First-principles data

I4̄2d CuInTe₂(103) on P6₃/mmc WS₂(0001) | r2SCAN+rVV10 | interfacial work of separation: 0.229 J/m² | shortest distance across the interface: 2.26 Å | interface dipole: 0.249 eV
Rh(111)/single-layer WSSe (S side down) | r2SCAN+rVV10 | ideal work of separation (unrelaxed): 1.41 J/m² | interfacial spacing: 2.23 Å | contact work function: 5.22 eV | change in E_vac after adding the 2D layer: -1.12 eV
F-43m GaP(100) on P43212 ZnP2(001), fit 2 | r2SCAN+rVV10 | shortest distance across the interface: 2.19 Å
Fm-3m Al(110) on P21/m Zn3Mo2O9(001) | r2SCAN+rVV10 (remark: this method failed a lab check: work of separation) | interfacial work of separation: 1.19 J/m²